Q: What does r²SCAN give for Te on As's site at the As core of the 90° Shockley partial in cubic GaAs (gallium monoarsenide) (F-43m, No. 216) (Burgers vector 1/6⟨112⟩, line along ⟨110⟩, glide plane (111), core structure: glide set, with the double-period reconstruction, one defect per 16.0 Å of line)?
A: The shortest interatomic distance from Te in the bulk crystal (charge state +1) is 2.68 Å and the Lowdin charge of Te, bulk defect in charge state +1 is 0.30 e.

Q: What does r²SCAN give for Te on Zr's site at the I2 stacking fault on (0001) in hexagonal Zr (zirconium) (P63/mmc, No. 194)?
A: The distance between tellurium and its closest atom, for Te on the site nearest the fault plane is 3.152 Å, the nearest-neighbor distance of Te far from the fault is 3.173 Å and the defect relaxation volume away from the fault, in the bulk-like region is -4.6 Å^3.